First-principles data

r2SCAN shifted to the HSE06 gap predicts that Ba₂AlOsO₆ (Fm3̄m, #225) has a RI (long-wavelength limit) of 2.30, a high-frequency dielectric constant of 5.27, a 589 nm refractive index of 2.50, an absorption threshold for vertical transitions at α = 1 μm⁻¹ of 2.67 eV, a computed E_onset − Eg of 0.79 eV and an absorption threshold for vertical transitions at α = 10 μm⁻¹ of 2.75 eV.
r2SCAN+U gives RbNa2CrF6 (P21/c) a cell volume per atom of 14.6 A^3/atom.
DFT-r2SCAN predicts that Zn₂GaAl₄ (R3̄m, #166) has a heat of formation of 0.05 eV/atom.
r2SCAN+U shifted to the HSE06 gap predicts that BiNiCrO₅ (P1̄, #2) has a computed E_onset − Eg of 0.11 eV, an absorption threshold for vertical transitions at α = 10 μm⁻¹ of 3.53 eV, an α_direct at λ = 589 nm of 1.0 per μm and an ideal solar cell efficiency for a 0.5 μm thick absorber with direct absorption only of 17.1 %.